Calculated properties

CH3OH* dissociation to CH2OH* + H* on F/Mo(321) with 10.8 F atoms/nm², simulation cell of 1.11 nm² in the surface plane by harmonic transition-state theory on r2SCAN+rVV10//rev-vdW-DF2 (remark: the same calculation in rev-vdW-DF2 missed its lab check on clean surfaces' barriers) → decadic logarithm of the forward rate coefficient in s⁻¹ at 200 °C 3.4, decadic logarithm of the forward rate coefficient in s⁻¹ at 300 °C 5.1, decadic logarithm of the forward rate coefficient in s⁻¹ at 400 °C 6.3, log10 of the reverse rate constant in s⁻¹ at 300 °C, per site at unit coverages 9.3, decadic logarithm of the reactive sticking coefficient at 300 °C in the absence of blocking by the layer -6.4
short-circuited Mo(110)/Pca2_1-Hf0.5Zr0.5O2(001)/Mo(110) heterostructure, 8 cation planes thick, ordered alloy, bcc Mo strained to fit the film, abrupt single-domain model, polarization counted from cubic fluorite, with W in place of all the outermost cations and 1 O added for each outermost cation at its top interface, polarized toward the top interface by r2SCAN+rVV10 (remark: not checked against measurements) → out-of-plane electric field in the film (negative when opposite to the polarization) -0.1 MV/cm
gas-phase silylation Sc(Me-amd)Cp2 + SiH4 → Sc(Me-amd)(SiH3)Cp + CpH, Me-amd: N,N'-dimethylacetamidinate by PW6B95-D3(BJ)//ωB97X-D3(BJ) (remark: not checked against measurements; the saddle lies below the separated products) → ΔH‡(298 K) relative to separated reactants on the singlet surface 168.5 kJ mol⁻¹
tin replacing nickel at a Σ9 (221)/[1-10] symmetrical tilt grain boundary in NiAl with the CsCl structure, solute coverage 1.35 atoms/nm² by r2SCAN + Landauer transport (remark: this method missed its lab check on pure metals' clean boundaries; a lower structure may exist; may not be converged) → change in specific resistance relative to the clean grain boundary 0 fΩ m², areal resistance 1.11 fΩ m², 1 − T̄ (T̄ = mean electron transmission probability) 54.0 %, area-normalised Landauer conductance, G/A 0.4870 ×10¹⁵ S/m²
hydroxylated hexagonal La2O3(0001) with a surface OH concentration of 10.0 × 10¹⁴ cm⁻², surface O atom (bonded to H and 2 La, and to Zr of the adsorbate; level with the adsorbate-free surface's top heavy atom) beside the adsorbed product of the step O-Zr(NMe2)3* + H2O → O-Zr(NMe2)2(OH)* + HNMe2 (earlier: Zr(NMe2)4 binds at O-H and loses NMe2 as HNMe2), surface coverage 0.83 nm⁻² by r2SCAN ΔSCF on r2SCAN+rVV10 geometries (remark: its lab check passed, but had no case like this; one of several forms of this termination; the surface is metastable, as it has a lower form; the substrate's O line converged slowly; the product may have lower forms; a little less sure, as it converged slowly) → O 1s chemical shift referenced to the substrate's own O 1s line 2.64 eV, O 1s XPS shift due to final-state effects, measured from the substrate's own peak 1.33 eV
HfZrO4 (space group Pc), pair made of W on the Hf site and La on the Zr site, polar orthorhombic phase, Hf and Zr in alternate (001) planes, charge 0, spin 1/2, about C1 symmetry, nucleus: Hf with 7 O at 2.04 to 2.25 Å, 3.84 Å from the atom with the most spin by DD-PBE0 on HSE06 geometries → site spin magnetisation (Voronoi-cell integration) 0.003 electrons
the reaction ScCp2Cl* → Sc(cyclo[CCHCHCHCH])CpCl* + H* on Al/Sc-terminated Al3Sc(111) precovered with 10.3 H per nm², 2.03 nm² cell by harmonic transition-state theory on optB88-vdW//rev-vdW-DF2 (remark: the same calculation in rev-vdW-DF2 missed its lab check on clean surfaces' barriers; any barrier to entering the layer is left out; may be too fast, as any rise to the separated fragments isn't counted) → decadic logarithm of the reactive sticking coefficient at 300 °C in the absence of blocking by the layer -3.8
C at the bcc W Σ19 (116)[1-10] symmetric tilt boundary, 1 solute atom per 0.62 nm² by RPBE (remark: only its sign in r2SCAN was checked against measurements) → Rice-Wang change in cleavage work per impurity atom (negative when embrittling), impurity at its minimum-energy site on either cleaved surface -0.78 eV
amorphous InGaZnO4 of low density (5.24 g/cm³), metal with a share of the trapped electrons at an O vacancy holding one H (charge -1; with two electrons trapped on metals) by r2SCAN ΔSCF (remark: not checked against measurements; a learned potential made the glass; without the cell's charged background, about 0.2 eV higher per unit of positive charge; some sites may ionize in a larger cell; some sites include a lasting rearrangement of the glass; most sites are probably less stable than at charge +1) → site-averaged In 3d CLS (28 In sites, site BE minus mean In BE in the defect-free film) -0.44 eV, In 3d CLS (min. of 28 In sites, site BE minus average In BE in the defect-free film) -1.25 eV, highest In 3d core-level shift among 28 In sites, relative to the mean In 3d binding energy of the defect-free film 0.39 eV, average In 3d binding energy shift of the 12 In atoms coordinated by 4 O, with respect to the In average in the defect-free film -0.57 eV
monoclinic (P21/c) ZrO2 with Ca on 3.12% of the cation sites and W on 3.12% of the cation sites, stress-free, one quasi-random Zr30CaWO64 cell by DFT (LDA) (remark: not checked against measurements) → shortest pseudocubic lattice parameter 5.086 angstrom, second-longest pseudocubic lattice parameter 5.183 angstrom, max(apc, bpc, cpc) 5.231 angstrom
4H-SiC (space group P63mc), Mg on Si's site next to Ti on Si's site, on the hexagonal site of Si and the quasi-cubic site of Si, net spin 3 μB at charge +1 and 2 μB at charge 0 by hybrid DFT (HSE06) (remark: the spin is unsure; the pair isn't bound at some charges; such values missed their lab check) → PL band width W(0 K) for electron capture by the +1 state 0.31 eV
clean RuAl(110), recoil ejection of Ru from the surface, kick along the outward normal to the Ru atom, which has 4 Ru-Ru and 6 Ru-Al bonds to the surface and is outermost, 1.00 nm² cell at 0 K by r2SCAN molecular dynamics (remark: not checked against measurements) → residual outward Ek of escaped Ru (est., E_recoil = 7.863 eV) 0.12 eV, residual outward Ek of escaped Ru (est., E_recoil = 8.295 eV) 0.53 eV, residual outward Ek of escaped Ru (est., E_recoil = 10.47 eV) 2.68 eV
sinoite (Si2N2O), P on the Si site, total magnetization (μB): 1 for q = -2, 0 for q = -3, metastable minimum for q = -2 by HISS (remark: it has rearranged away from the named sites; one charge is never the lowest (negative U); such values missed their lab check) → vertical electron photoionization energy of the defect in charge state -3 2.16 eV, classical (Franck-Condon) emission energy for radiative hole capture at charge -3 5.27 eV, E_opt (vertical), hole photoionization to the valence band from charge -2 7.38 eV
hydroxylated anatase TiO2 (001) facet with 4.7 singly coordinated OH groups per nm², O atom (in C6H15O3Ti; bonded to C and Ti, and to Ti of the surface) of the adsorbed product of the step O-H* + Ti(OEt)4 → O-Ti(OEt)3* + EtOH, surface coverage 0.78 nm⁻² by r2SCAN ΔSCF on r2SCAN+rVV10 geometries (remark: not checked against measurements; the real surface's full reconstruction is left out; the product may have lower forms) → core-level O 1s binding-energy shift (relative to O bonded to C and Ti in gaseous Ti(OEt)4) 0.44 eV, initial-state part of the O 1s shift (relative to O bonded to C and Ti in gaseous Ti(OEt)4) 1.78 eV, final-state (screening) part of the O 1s shift (relative to O bonded to C and Ti in gaseous Ti(OEt)4) -1.34 eV
Ni(CO)4* → Ni(CO)3* + CO* on the (111) face of NiSi, Ni/Si-terminated, with 5.2 Cl nm⁻² preadsorbed, simulation cell of 1.16 nm² in the surface plane by r2SCAN+rVV10//rev-vdW-DF2 (remark: the same calculation in rev-vdW-DF2 missed its lab check on clean surfaces' barriers; the barrier may be far too high, as the path may not begin at the reactant's lowest pose; the layer rearranges into a higher form than its reference, and a lower one may exist; the search may have missed a lower arrangement of the layer; the barrier may be far too high, as the top wasn't joined to the reactant; no saddle, as the path falls straight to the products) → E_max(proposed path) − E(gas-phase reactant) 0.43 eV
MgZn3Se4 (space group P-43m), Rh on Mg's site, an ordered alloy, in the growth that favours it most, with chemical potentials relative to the elements of -0.02 eV for Rh and -2.1 eV for Mg by r2SCAN with HSE06 band edges (remark: not checked against measurements) → formation energy in the +2 charge state with the Fermi level at the valence band maximum 0.55 eV, formation energy in the +1 charge state with the Fermi level at the valence band maximum 0.84 eV, formation energy in the 0 charge state with the Fermi level at the valence band maximum 1.50 eV, formation energy in the -1 charge state with the Fermi level at the valence band maximum 3.66 eV, formation energy in the -2 charge state with the Fermi level at the valence band maximum 7.14 eV, defect formation energy E^f for a mid-gap Fermi level 1.50 eV
Sc-substituted InGaZnO4 (R3m, 11.1% of the Zn sublattice, 1.4×10²¹ cm⁻³), Ga and Zn ordered into separate layers, periodic impurities in the neutral charge state, lattice vectors from r2SCAN before doping, SOC off by HSE06 on r2SCAN geometries (remark: not checked against measurements) → electron Fermi energy (EF − Ec) from the unperturbed host band structure at the same carrier concentration 1.329 eV, D(EF) for rigid bands of the pure host at matched electron density 2e+21 per eV per cm³
ZrSi2 (space group Cmcm), dissolved Fe, rich limits set by the pure elements or spontaneous vacancies, ignoring other compounds by PBEsol on r2SCAN geometries (remark: not checked against measurements) → equilibrium interstitial diffusion activation energy Q in the Zr-rich limit, measured from its lowest-energy site 4.01 eV, equilibrium interstitial diffusion activation energy Q in the Si-rich limit, measured from its lowest-energy site 4.01 eV
CH3CH(CH3)OH* decomposition to CH3C(CH3)OH* + H* over Rh(111) in the presence of coadsorbed ethylcyclopentadienyl (EtCp) at 1.9 nm⁻², simulation cell of 1.57 nm² in the surface plane by optB88-vdW//rev-vdW-DF2 (remark: the same calculation in rev-vdW-DF2 missed its lab check on clean surfaces' barriers; any barrier to entering the layer is left out) → apparent activation barrier, referenced to the gas-phase reactant 0.06 eV
TiN(111)–Hf0.5Zr0.5O2–TiN(111) sandwich structure with Hf0.5Zr0.5O2 in the orthorhombic phase, N atom (bonded to 4 Ti at 1.85 to 2.42 Å; 2.2 Å from the defect's centre; 0.4 Å into the electrode from the electrode's outer plane that the polarization points towards) at interstitial O (2.6 Å into the electrode from the electrode's outer plane that the polarization points towards) in a stack by LAK ΔSCF on r2SCAN geometries (remark: atoms' shifts narrowly missed their lab check; one small model of the interface; a lower structure may be missing; the stack's own moments are left out) → N 1s core-electron binding energy (CEBE) from the Fermi level, with one-line calibration to experiment 396.10 eV, shift in the nitrogen 1s binding energy from its average in the interior of the electrode in the structure without the defect -0.89 eV
In2O3 with an amorphous structure, H atom (neighbours In at 1.92 Å (which has 5 O), In at 2.11 Å (5 O); nearest O at 2.65 and 2.67 Å) at an O vacancy holding one H (charge 0; as H on metal; the missing O was bonded to 4 In; nearest metals In at 2.4 Å, In at 2.5 Å, In at 2.5 Å, In at 2.5 Å and In at 2.6 Å) by LAK on r2SCAN geometries (remark: not checked against measurements; a learned potential made the glass; it may ionize in a larger cell; this form is never the stable one in HSE06) → isotropic hyperfine coupling a_iso(¹H) 75.6 MHz, ¹H HFCC (smallest-magnitude principal component) 73.0 MHz, second-strongest principal hyperfine coupling to the hydrogen-1 nucleus 73.6 MHz, principal hyperfine parameter Aii of ¹H (largest in magnitude) 80.2 MHz
the reaction HI* → H* + I* on Ir(111) precovered with 2.9 PF3 per nm², 1.03 nm² cell by rev-vdW-DF2 (remark: not checked against measurements) → reaction energy for separately adsorbed reactants and products -1.64 eV
breaking of the Si-O bond in a cluster model of SiGe, SiH2(GeH3)-OH, on reaction with HF in the aqueous phase, 3 additional explicit water molecules, 1 M etchant, associative mechanism by DLPNO-CCSD(T)/CBS//B3LYP-D4 plus ωB97M-V/SMD solvation (remark: this method missed its lab check; the change with temperature is unreliable) → decadic logarithm of the Eyring–Polanyi rate per bond in s⁻¹ at 80 °C with etchant at 1 mol dm⁻³ 0.9
Ta4N5 (space group I4/m), F interstitial migration, along the migration path, F displaces a host N atom and occupies its site by PBEsol on rescaled r2SCAN geometries (remark: not checked against measurements; one hop wasn't confirmed by a DFT saddle, so a barrier may be higher) → diffusion barrier along [001] without ZPE correction 3.14 eV, ZPE-corrected migration barrier in the [001] direction (ZPE from r2SCAN) 3.13 eV
rhombohedral perovskite LaAlO3, Rh on the Al site by G₀W₀@r2SCAN + r2SCAN relaxation energies (remark: less sure for a partly filled d or f shell; r2SCAN misplaces the host's 4f levels; the host's gap may be too narrow; not converged with the cell's size; not checked against measurements) → E(0/1+) - E_VBM 1.82 eV, E(1-/0) - E_VBM 4.80 eV
the gas-phase dissociative electron attachment e⁻ + Pt(CO)3(NMe3) → Pt(CO)2(NMe3)⁻ (as loosely held pieces) + CO by B2GP-PLYP-D3(BJ)//ωB97X-D3(BJ) (remark: not checked against measurements) → thermodynamic energy threshold E_thr at 0 K 0.40 eV
wurtzite GaN, pair made of a Ga-site vacancy and Sc on the Ga site, charge -1, spin 1, about Cs symmetry, nucleus: Ga with 4 N at 1.92 to 1.96 Å, 1.92 Å from the atom with the most spin, mean of 2 alike by hybrid DFT (HSE06) (remark: the isotropic part lacks core polarization) → A_iso(⁶⁹Ga) -51.1 MHz, Ga-69 dipolar hyperfine constant A_dip (A∥ = A_iso + 2A_dip) 0.43 MHz
low quartz (SiO2), pair made of Li in an interstitial position and N on the O site, total magnetization (μB): 1 for q = -1, 0 for q = -2, metastable minimum for q = -2 by DFT (r2SCAN) (remark: one charge is never the lowest (negative U); the pair isn't bound at some charges; from an extrapolated curve; such values missed their lab check) → energy released on relaxing charge state -2 from the equilibrium geometry of charge state -1 to its own 2.11 eV
bilayer of GaSe-type Ga2SSe (S-Ga-Ga-Se from the bottom) on GaS sliding from AbbA BaaB to AbbA CbbC stacking, site letters run upward, cations lowercase and anions uppercase, layers constrained to equal in-plane lattice constants by r2SCAN+rVV10 (remark: not checked against measurements) → interlayer binding energy (in AbbA BaaB stacking) 15.20 meV/Å², ΔEs per unit cell, starting from AbbA BaaB stacking 15.02 meV per unit cell, sliding barrier per area (out of AbbA BaaB stacking) 1.325 meV/Å², Eb,slide out of AbbA CbbC stacking 12.54 meV per unit cell
gaseous GaCl2(OSiH3), name: dichloro(siloxo)gallium by binary-encounter-Bethe (BEB) theory on G0W0 levels//ωB97X-D3(BJ) (remark: this method missed its lab check) → peak electron-impact total ionization cross section (TICS) 14.5 Å²
reaction Mo(CH3NCH2)(N(CH3)2)* → Mo(N(CH3)2)* + CH3NCH2* on Si-terminated Mo5Si3(110) by RPBE//rev-vdW-DF2 (remark: this method puts whole depositions too far uphill) → reaction energy for separately adsorbed reactants and products -0.38 eV
H-occupied O vacancy in amorphous In-W oxide with In:W = 5:1, total charge 0, r(H–W) = 1.94 Å, r(H–In) = 1.95 Å, r(H···O) = 2.39 Å to the nearest O by DFT (r2SCAN) (remark: a learned potential made the glass) → q_Bader(H) -0.51 e